ScAsS (P4/nmm) / PET-OMat-S (machine-learned potential) / cell volume per atom: 18.4 Å³ per atom
Au4TiMg (Cmmm) / HSE06 / B0: 141 GPa
Pu2O2S (P-3m1), +2.4% strain along the [0001] axis, no transverse cell relaxation / MACE-MPA-0 (machine-learned potential) / lowest optical-branch frequency at the BZ center (negative for an imaginary mode): 68.78 cm⁻¹
Ga3BP4 (I-42m), ordered Fmm2 structure / PBEsol / cell volume per atom: 17.6 Å³ per atom
Sn6AuCu3 (R-3m) / PBEsol / elastic tensor component C33: 121.5 GPa / elastic tensor component C44: 27.88 GPa / Hill-averaged Poisson ratio: 0.369 / longitudinal sound velocity vl (polycrystalline): 3.602 km/s / transverse acoustic velocity vT in polycrystalline form: 1.641 km/s / Debye temperature ΘD from the average sound velocity: 199.2 K
tetragonal zircon VBiO4, (100) in-plane biaxial strain of -0.8% / PBEsol / directional harmonic mean hole mass ⟨1/mh*⟩⁻¹: 0.728 m_e / total energy per atom referenced to zero strain: 1.893 meV/atom / mean in-plane stress (negative in compression): -2.409 GPa
LuKTe2 (R-3m) / PBEsol / static relative permittivity: 13.4
AuLa (Pm-3m) / PBEsol / near-Fermi-level density of states (DOS, window half-width ≈ 0.2 eV): 0.918 states/eV per atom / average band velocity magnitude at EF: 5.769 10⁵ m/s / arithmetic mean of the Voigt and Reuss shear moduli: 17.81 GPa / Young's modulus (Voigt–Reuss–Hill average): 49.55 GPa / relative energy E_rel (reference: Pnma structure): 58.90 meV/atom / Hill-averaged Poisson ratio: 0.391
In3Cd2ZnV (C2/m) / PBEsol+DMFT / long-time d-shell moment in the paramagnet (maximum over sites): 1.052 μB / largest instantaneous d-electron local moment: 2.405 μB / quasiparticle mass enhancement: 1.598
Ni4Pt3PdCo6 (P1) / PBEsol / cell volume per atom: 11.8 Å³ per atom
InAg6Sb (I4/mmm) / r²SCAN / E_f: 0.04 eV atom⁻¹
HgPb4Se5 (I4/mmm) / r²SCAN / E_f: -0.55 eV atom⁻¹